Computed values

When Ta3B4/Si(111) is calculated with DFT (r2SCAN), the γ_int is 1.59 J/m^2. When a tetragonal ZrSiS(001)/cubic BaNbO3(100) stack is calculated with r²SCAN+rVV10, the ideal work of separation is 1.25 J/m^2, the shortest nearest-neighbor distance across the interface is 3.09 Å and the work function difference (film minus the substrate) is 2.75 eV. When amorphous HfSiO4 covered by W3Cd is calculated with DFT (r2SCAN) (remark: a learned potential made the glass), the work function of the separated electrode is 3.981 eV and the unrelaxed work of separation is 0.911 J/m^2. We ran r²SCAN+rVV10 on Pbam PbZrO3(001), distorted by relaxation, on Fm-3m TiC(100) (remark: an idealized interface; this method failed its lab check) and found that its high-frequency (clamped-ion) inverse interface capacitance is 1.5 m²/F and its additional equivalent oxide thickness (EOT) with clamped ions is 0.5 Å. When HfW2 on c-BN(001) is calculated with DFT (r2SCAN), the γ_int is 3.35 J/m^2. When amorphous ZrO2 covered by Hf3Si is calculated with r²SCAN with HSE06 band edges (remark: a learned potential made the glass; doubtful), the p-type SBH is 4.207 eV. We ran DFT (r2SCAN) on HfB2 on 6H-SiC(0001) and found that its γ_int is 1.58 J/m^2. We ran a dielectric-dependent hybrid + spin-orbit coupling on KNb0.75Sb0.25O3/KTaO3 (substrate: KNb0.75Sb0.25O3(001)) and found that its valence band offset E_v(first layer) − E_v(second layer) is 0.002 eV, its theoretical energy gap of the first layer is 3.199 eV and its theoretical energy gap of the second layer is 3.777 eV.